Simulation summary

When a sheet of NiSe (P4/nmm) (2 layers) is calculated with PBE+D3(BJ), the cleavage energy is 0.87 J/m2.